DFT results

Ni2PdSi4 (space group Cm)
functional: r2SCAN meta-GGA
reflectance at 589 nm: 49.14 %
refractive index at 589 nm: 3.543
extinction coefficient at 589 nm: 2.688
refractive index at 193 nm: 1.602
extinction coefficient at 193 nm: 2.369

tetragonal copper cadmium germanium selenide
functional: DFT (PBEsol)
reflectance at 589 nm: 27.46 %
refractive index at 589 nm: 2.978
extinction coefficient at 589 nm: 0.771
refractive index at 193 nm: 2.038
extinction coefficient at 193 nm: 2.088

ramsdellite titania
functional: DFT (PBEsol)
remark: doubtful: two programs disagree under PBEsol
reflectance at 589 nm: 21.34 %
extinction coefficient at 193 nm: 1.010

Ca3Tl4Al2 (space group C2/m)
functional: BEEF-vdW
reflectance at 589 nm: 65.45 %
refractive index at 589 nm: 2.811
extinction coefficient at 589 nm: 4.245
refractive index at 193 nm: 0.470
extinction coefficient at 193 nm: 1.734